Calculated properties

orthorhombic Ga₂Ru (Fddd, No. 70), at a pressure of 9 GPa / r²SCAN / longest distance from Ru to its first shell of neighbours 2.692 Å / change in volume -4.431 %
monoclinic C₆Br₄O₆Ru₂ (C2/m, No. 12), at a pressure of 0.5 GPa / r2SCAN+D3(BJ) / longest distance from Ru to its first shell of neighbours 1.902 Å / change in volume -3.720 %
Ti5Ru (Cmmm) / r²SCAN / longest distance from Ru to its first shell of neighbours 2.740 Å
monoclinic RuFe₂Nb₉ (C2/m, No. 12), (001) plane strained biaxially by -1% / r²SCAN / longest distance from Ru to its first shell of neighbours 2.794 Å / strain normal to the (001) plane 1.022 %